DFT results

Formula	Space group	Method	C_abs/V of a small sphere in water (400–700 nm) [μm²/μm³]	C_abs/V of a small sphere in water (700–1350 nm) [μm²/μm³]
NbRh₂	Pnma, no. 62	r²SCAN	7.5	3.3